V_O near the SiO2/GaN(1-100) interface, 3.5 Å from interface 2 in a-SiO2, coordinated by 2 Si
functional: r2SCAN
remark: one site in one model; a metastable level in HSE06; the same calculation in HSE06 missed its lab check
Fermi level position above the GaN VBM where the stable charge state changes between +2 and +1: 1.94 eV
Fermi level position above the GaN VBM where the stable charge state changes between +1 and 0: 0.99 eV